First-principles data

Crystal & Symmetry & System & Functional & Result \\
\hline
InGa$_6$P$_2$As$_5$ & No. 8 & Ga$_\text{P}^{×}$ defect (next to 2 Ga and 2 In), 28-atom supercell, elemental reference states & DFT-PBEsol & E$_{form}$ 2.1 eV \\
GeSiCSn & No. 24 & - & DFT-PBEsol & theoretical largest energy gap near the Fermi level 0.354 eV; theoretical electronic gap between occupied and empty levels 0.354 eV \\
YNiAl$_4$Ge$_2$(11-20) surface & No. 166 & 10.2 Å thick film & DFT-HSE06 & theoretical VBM–CBM gap 0.0 eV \\
RbGaP(010) surface & No. 12 & 5.9 Å thick film & DFT-PBEsol & ionization energy 2.7 eV \\